First-principles data

Calculations on Ti2FeAuCo2Al2 (space group #115) with MS-B86bl (remark: not the ground state; doubtful) yield a formation energy from the elements of -0.59 eV/atom.
Calculations on YCoZn4 (space group #216) with hybrid DFT (HSE06) yield a calculated electronic band gap of 0.29 eV.